Calculated properties

| formula | space group | case | functional | result |
|---|---|---|---|---|
| RbTaSe2 | P-6m2 | - | DFT-PBEsol | lowest optical-branch frequency at the BZ center (negative for an imaginary mode) 73.85 cm⁻¹ |
| Hf2RuCu | Fm-3m | +0.8% uniaxial strain along [110] | DFT-HSE06 | lowest optical-branch frequency at the BZ center (negative for an imaginary mode) 115.8 cm⁻¹ |
| ZrSn3S7Se | P3m1 | +2.25% shear strain between [11-20] and [1-100] | AK13 | theoretical minimum vertical band gap 1.471 eV |
| Rb3PSe4 | I-43m, no. 217 | - | DFT-HSE06 | atomic volume 35.8 Å^3/atom |